Simulation summary

DFT-PBE run on HfTiO4 (hafnium titanium oxide) (P21), (100) facet, 9.9 Å thick film finished: electron affinity = 4.9 eV